Computed values

PBEsol gives tetragonal ZnAlBO4 [I-4] ((001) biaxial strain, ε = -1.6%) a mean atomic volume of 10.0 Å³/atom.

PBEsol predicts that Ba2AgAsO6 [I4/m] has a mean atomic volume of 13.5 Å³/atom.

PET-OMAD-S (machine-learned potential) gives orthorhombic ordered Ge0.25Si0.75 [Pmn2_1] a mean atomic volume of 20.6 Å³/atom.

N12-SX gives In3GaP3As [Pm] (at 4 GPa) a mean atomic volume of 23.5 Å³/atom.

r²SCAN predicts that tetragonal Sc3PdN [I4/mcm] has a mean atomic volume of 16.6 Å³/atom.

MACE-MPA-0 (machine-learned potential) gives monoclinic ordered Ga0.75Al0.25P0.25Sb0.75 [Cm] a mean atomic volume of 27.3 Å³/atom.

r²SCAN gives trigonal Sn2GeSi9 [P3m1] a mean atomic volume of 22.5 Å³/atom.

LDA gives monoclinic Al2P [C2/m] a mean atomic volume of 16.5 Å³/atom.

HSE06 predicts that orthorhombic ordered Sr3Si0.5Ge0.5O [Imm2] has a mean atomic volume of 25.7 Å³/atom.

r²SCAN predicts that monoclinic CaDyIr2Al [C2] has a mean atomic volume of 20.1 Å³/atom.

PET-MAD-S 1.6 (machine-learned potential) predicts that orthorhombic ordered In0.75Al0.25As0.25Sb0.75 [Amm2] has a mean atomic volume of 31.9 Å³/atom.

PBEsol gives WGe2 [Fddd] a mean atomic volume of 15.0 Å³/atom.

PBEsol gives CdLa3O [Pm-3m] (-1% uniaxial strain along [110]) a mean atomic volume of 25.0 Å³/atom.

PET-OMAD-S (machine-learned potential) gives chalcopyrite MgSiAs2 a mean atomic volume of 23.4 Å³/atom.

AM05 gives cubic Ba3GeO [Pm-3m] a mean atomic volume of 30.2 Å³/atom.

PBEsol gives orthorhombic ZrRhPdAu [Pmmm] a mean atomic volume of 15.9 Å³/atom.

LDA predicts that hexagonal Zr3PtAl3Si2 [P-62m] has a mean atomic volume of 16.5 Å³/atom.

rev-vdW-DF2 predicts that rhombohedral ordered LiMg0.5Zn0.5H3 [R3] (at 3 GPa) has a mean atomic volume of 8.5 Å³/atom.

r²SCAN gives orthorhombic Rb2AgBi [Cmcm] a mean atomic volume of 39.8 Å³/atom.

r²SCAN gives monoclinic ordered Co4Sn0.5Ge0.5 [C2/m] a mean atomic volume of 13.4 Å³/atom.

MS0 gives tetragonal SrCuGe [I4_1md] a mean atomic volume of 22.8 Å³/atom.

optB86b-vdW gives cubic Y4AsN3 [Pm-3m] a mean atomic volume of 17.2 Å³/atom.

PBEsol gives zinc blende BeSe ((001) biaxial strain, ε = +1.5%) a mean atomic volume of 17.2 Å³/atom.

rVV10 gives tetragonal ScMnAsO [P4/nmm] a mean atomic volume of 14.6 Å³/atom.